| crystal | functional | E_f [eV per atom] |
|---|---|---|
| ilmenite-type BiNaO3 | GGA-PBE | -1.18 |